Calculated properties

r2SCAN+rVV10 predicts that a Si atom (in C3H9O3Si; bonded to 3 O, and to O of the surface) of the adsorbed product of the step O-H* + SiPh(OMe)3 → O-Si(OMe)3* + C6H6 on α-cristobalite SiO2(101) slab with single (Q3) silanols at a coverage of 4.9 nm⁻² (coverage 0.61 per nm²) (remark: the product may have lower forms) has a shortest Si–O bond length of 1.61 Å, a d_max(Si–O) of 1.63 Å, a Si(adsorbate)-O(surface) bond distance of 1.61 Å and a vertical distance above the highest heavy atom of the adsorbate-free surface of 1.1 Å.